Calculated properties

Compound & Space group & Functional & Remark & Calculated VBM–CBM gap [eV] \\
\hline
LiNb$_2$O$_5$ & Cc & HSE06 & - & 0.81 \\
Li$_3$TbTe$_3$ & R$\bar{3}$ & HSE06 & 4f levels left out & 2.47 \\